Computed values

[r2SCAN-L] MgCu2ZnO4 in Pmm2, Pmm2 order with 33% unlike pairs (remark: doubtful: it includes the strain energy of another functional's geometry): total energy with respect to the Pmm2 configuration with 100% unlike-atom pairs = 47.88 meV atom⁻¹